The recoil ejection of Cl from the surface of clean Ru(0001) surface after addition of 1.3 Cl/nm² (outermost Cl atom with 3 Cl-Ru bonds to the surface, 4.048 eV recoil along the outward surface normal, 0.76 nm² cell, 0 K, single trajectory) was studied in r²SCAN molecular dynamics, where its Cl kinetic energy perpendicular to the surface at 12.99 fs equals 3.26 eV, its Cl kinetic energy perpendicular to the surface at 24.35 fs equals 2.38 eV, its Cl kinetic energy perpendicular to the surface at 40.87 fs equals 1.49 eV, its Cl kinetic energy perpendicular to the surface at 62 fs equals 0.89 eV and its Cl kinetic energy perpendicular to the surface at 83.69 fs equals 0.62 eV. Within r²SCAN-D4//PBE0-D3(BJ), the gas-phase reaction GeMe2(NH2)2 → GeMe(NH2)2 + Me is found to have a bond dissociation enthalpy at 298 K of 294.5 kJ mol⁻¹. Within HISS, an O vacancy near the interface of amorphous Al2O3 on amorphous InGa3Zn2O8 (5.2 Å into the amorphous Al2O3 from interface 1, at a site bonded to 4 Al) (remark: one site in one model; one charge is only metastable; the same calculation in HSE06 missed its lab check) is found to have a +1/0 CTL referenced to the VBM of amorphous InGa3Zn2O8 of 4.34 eV. Within DFT (PBEsol), the band of the Si-H stretch of SiH bonded to two Cl and Ge (one mode per cell) at the reacting site after the step SiH2Cl2(g) → SiHCl2* + H* (at the two atoms of one dimer (bare Si and bare Ge)) on clean Si(001)-2×1 (2.4 nm² cell) (remark: not checked against measurements; the product may have lower forms) is found to have an I_IR per cell (E ⊥ surface) of 0.7 km/mol.